First-principles data

According to r2SCAN+rVV10, C<sub>10</sub>H<sub>12</sub>MnN<sub>2</sub>O<sub>6</sub> (#15) has an elastic constant (C11) of 34.3 GPa, an elastic constant (C12) of 7.8 GPa, an elastic constant (C13) of 19.5 GPa, an elastic constant (C22) of 37.8 GPa, an elastic constant (C23) of 28.6 GPa and an elastic constant (C33) of 107 GPa.

At the r2SCAN meta-GGA level, Zr<sub>3</sub>Ni<sub>2</sub>RhAl<sub>3</sub> (#189) shows an elastic constant (C11) of 229 GPa, an elastic constant (C12) of 90.3 GPa, an elastic constant (C13) of 136 GPa, an elastic constant (C33) of 177 GPa and an elastic constant (C44) of 87.6 GPa.

According to r2SCAN+U, Co<sub>3</sub>(AsO<sub>4</sub>)<sub>2</sub> (#14) has an elastic constant (C11) of 195 GPa, an elastic constant (C12) of 84.6 GPa, an elastic constant (C13) of 83.0 GPa, an elastic constant (C22) of 221 GPa, an elastic constant (C23) of 88.1 GPa and an elastic constant (C33) of 190 GPa.

According to r2SCAN meta-GGA, Ca<sub>3</sub>ZnO<sub>4</sub> (#123) has an elastic constant (C11) of 221 GPa, an elastic constant (C12) of 67.9 GPa, an elastic constant (C13) of 72.0 GPa, an elastic constant (C33) of 243 GPa, an elastic constant (C44) of 78.7 GPa and an elastic constant (C66) of 82.0 GPa.